Simulation summary

crystal; case; functional; remark; energy relative to the bulk rutile (P42/mnm) phase and free HCl and H2O at 0 K [meV per cation]; total energy of the uncleaved crystal relative to that of bulk rutile (space group P42/mnm) [meV per cation]
unsupported (100) thin film of brookite-phase TiO2 with 6 cation layers; hkl in the 9.2 × 5.4 × 5.1 Å cell setting, O → 2 Cl substitution at a coverage of 1 per 28 Å² on each surface; one-shot HSE06 on r²SCAN+rVV10 orbitals and geometries; "not checked against measurements; these methods wrongly put other TiO2 phases below rutile"; 162.1; -42.7